Computed values

scalar-relativistic r2SCAN predicts that the isolated neutral As–La diatomic system (lowest electronic state located, positive if the negative end points away from La) has a dipole moment (2.2 Å apart) of 6.68 D. PBE0-D3(BJ) gives gaseous SiF3N(CH3)2 a dipole moment of 2.89 D, a HOMO energy of -7.30 eV, a calculated HOMO-LUMO gap of 6.99 eV, a zero-point energy of 243.2 kJ/mol and a standard entropy at 298 K of 379 J/(mol K). scalar-relativistic r2SCAN gives an isolated pair of neutral C and Zn atoms (lowest electronic state found, positive if the Zn end is positive) a dipole moment (0.4 Å apart) of -1.05 D, a dipole moment (0.45 Å apart) of -0.02 D, a dipole moment (0.5 Å apart) of -1.19 D, a dipole moment (0.6 Å apart) of -1.69 D, a dipole moment (0.7 Å apart) of -1.54 D and a dipole moment (0.8 Å apart) of 0.60 D. scalar-relativistic r2SCAN gives the isolated neutral Si–Xe diatomic system (lowest electronic state located, positive if the negative end points away from Xe) a dipole moment (0.6 Å apart) of 1.12 D, a dipole moment (0.7 Å apart) of 3.51 D, a dipole moment (0.8 Å apart) of 4.47 D, a dipole moment (0.9 Å apart) of 4.19 D, a dipole moment (1 Å apart) of 4.11 D and a dipole moment (1.1 Å apart) of 3.78 D. scalar-relativistic r2SCAN predicts that the isolated neutral Kr–In diatomic system (lowest electronic state located, positive if the negative end points away from In) has a dipole moment (1.3 Å apart) of -4.72 D, a dipole moment (1.4 Å apart) of -4.98 D, a dipole moment (1.5 Å apart) of -5.15 D, a dipole moment (1.6 Å apart) of -5.19 D, a dipole moment (1.8 Å apart) of -4.98 D and a dipole moment (2 Å apart) of -4.46 D. PBE0-D3(BJ) predicts that gaseous SiCl4(py) (py: pyridine) has a dipole moment of 3.28 D, a HOMO energy of -7.62 eV, a calculated HOMO-LUMO gap of 6.59 eV, a zero-point energy of 255.2 kJ/mol, a standard entropy at 298 K of 495 J/(mol K) and a harmonic wavenumber of the strongest infrared band of 622 cm-1. PBE0-D3(BJ) gives gaseous Cu(acac)(C2Me2) (C2Me2: 2-butyne, acac: acetylacetonato) a dipole moment of 0.89 D, a HOMO energy of -6.17 eV, a calculated HOMO-LUMO gap of 5.39 eV, a zero-point energy of 522.3 kJ/mol, a standard entropy at 298 K of 513 J/(mol K) and a harmonic wavenumber of the strongest infrared band of 1656 cm-1. PBE0-D3(BJ) gives gaseous SiEt a dipole moment of 1.31 D, a HOMO energy of -4.90 eV, a calculated HOMO-LUMO gap of 2.29 eV, a zero-point energy of 165.8 kJ/mol, a standard entropy at 298 K of 289 J/(mol K) and a harmonic wavenumber of the strongest infrared band of 3039 cm-1. PBE0-D3(BJ) predicts that gaseous MoF5Cl has a dipole moment of 1.07 D, a HOMO energy of -10.63 eV, a calculated HOMO-LUMO gap of 4.94 eV, a zero-point energy of 35.2 kJ/mol, a standard entropy at 298 K of 375 J/(mol K) and a harmonic wavenumber of the strongest infrared band of 737 cm-1. ωB97M-V without VV10//ωB97X-D3(BJ) gives gaseous Si(NEtMe)(OMe)2 (name: (ethylmethylamido)dimethoxosilicon) a dipole moment of 1.21 D. PBE0-D3(BJ) gives gaseous GeH3Cl a dipole moment of 2.06 D, a HOMO energy of -8.76 eV, a calculated HOMO-LUMO gap of 8.04 eV, a zero-point energy of 64.3 kJ/mol, a standard entropy at 298 K of 264 J/(mol K) and a harmonic wavenumber of the strongest infrared band of 2184 cm-1. scalar-relativistic r2SCAN gives the isolated neutral Xe–Pt diatomic system (lowest electronic state located, positive if the negative end points away from Pt) a dipole moment (1.5 Å apart) of 0.99 D, a dipole moment (1.6 Å apart) of 0.96 D, a dipole moment (1.8 Å apart) of 0.55 D, a dipole moment (2 Å apart) of -0.07 D, a dipole moment (2.2 Å apart) of -0.66 D and a dipole moment (2.4 Å apart) of -1.08 D. ωB97M-V without VV10//ωB97X-D3(BJ) predicts that gaseous SiHMeCl (name: chlorohydrido(methyl)silicon) has a dipole moment of 1.83 D. ωB97M-V without VV10//ωB97X-D3(BJ) gives gaseous BF2(NH2) (name: aminodifluoroborane) a dipole moment of 2.68 D. PBE0-D3(BJ) predicts that gaseous Bi(SiH3)Cl2 has a dipole moment of 3.65 D, a HOMO energy of -7.36 eV, a calculated HOMO-LUMO gap of 5.09 eV, a zero-point energy of 69.2 kJ/mol, a standard entropy at 298 K of 383 J/(mol K) and a harmonic wavenumber of the strongest infrared band of 824 cm-1. rev-vdW-DF2 gives gaseous InC4H13N2, the monomer of In2(C2H7N2)2(Me)4 (C2H7N2 has SMILES CN(C)[NH-]) (from the crystal with space group P-1, 1 formula unit per primitive cell, hypothetical packing copied from the Ga analogue) a dipole moment of 0.45 D and a lowest harmonic wavenumber of 24 cm-1. rev-vdW-DF2 gives gaseous Al(C11H20N2)(Me)3 (C11H20N2 has SMILES CC(C)(C)n1[c-][n+](C(C)(C)C)cc1) (from the crystal with space group P21/c, 4 formula units per primitive cell) a dipole moment of 7.48 D and a mean Al-C bond length of 2.056 Å. rev-vdW-DF2 gives gaseous In2(C4H10N2O2)(iPr)4 (C4H10N2O2 has SMILES CN([O-])CCN(C)[O-]) (from the crystal with space group P-1, 2 formula units per primitive cell, hypothetical packing copied from the Ga analogue) a dipole moment of 3.39 D, a mean In-O bond length of 2.162 Å, a mean In-C bond length of 2.203 Å and a mean In-N bond length of 2.338 Å. ωB97M-V without VV10//ωB97X-D3(BJ) predicts that gaseous In(OiPr)2 (name: diisopropoxoindium) has a dipole moment of 2.59 D. PBE0-D3(BJ) gives gaseous InI a dipole moment of 3.52 D, a HOMO energy of -6.82 eV, a calculated HOMO-LUMO gap of 4.83 eV, a zero-point energy of 1.0 kJ/mol, a standard entropy at 298 K of 268 J/(mol K) and a harmonic wavenumber of the strongest infrared band of 173 cm-1. scalar-relativistic r2SCAN predicts that the isolated neutral Na–Ta diatomic system (lowest electronic state located, positive if the negative end points away from Ta) has a dipole moment (1.2 Å apart) of -1.60 D, a dipole moment (1.3 Å apart) of -1.44 D, a dipole moment (1.4 Å apart) of -1.39 D, a dipole moment (1.5 Å apart) of -1.46 D, a dipole moment (1.6 Å apart) of -1.64 D and a dipole moment (1.8 Å apart) of -2.22 D. scalar-relativistic r2SCAN predicts that the isolated neutral B–Cu diatomic system (lowest electronic state located, positive if the negative end points away from Cu) has a dipole moment (1.4 Å apart) of 1.37 D, a dipole moment (1.5 Å apart) of 1.10 D and a dipole moment (1.6 Å apart) of 1.27 D. scalar-relativistic r2SCAN gives the isolated neutral Ir–Hg diatomic system (lowest electronic state located, positive if the negative end points away from Hg) a dipole moment (1.6 Å apart) of 0.77 D, a dipole moment (1.8 Å apart) of 0.75 D, a dipole moment (2 Å apart) of 1.41 D, a dipole moment (2.2 Å apart) of 0.20 D, a dipole moment (2.4 Å apart) of 0.40 D and a dipole moment (2.6 Å apart) of 0.59 D. ωB97X-D3(BJ) gives gaseous Pt(cyclo[CH2CH2CHCHCH2CHCHCH])(CH3)2 a dipole moment of 3.62 D.